compound  symmetry  system  theory  remark  result
bismuth ruthenium aluminum oxide (BiRu$_2$AlO$_6$)  R3  neutral vacant ruthenium site (site 2 of 2), supercell of 40 atoms  r²SCAN-L  -  average DOS within approximately ±0.4 eV of the Fermi level 0.345 states/eV per atom; electron spin polarization in an energy window around E$_F$ -60.87 %; total spin moment m$_s$ of the cell 10 μB; maximum local spin moment 1.207 μB
AuAg4In7  Amm2  neutral B interstitial, 24-atom cell, from the pure elements  TM  doubtful: it includes the strain energy of another functional's geometry  E$_{form}$ 1.66 eV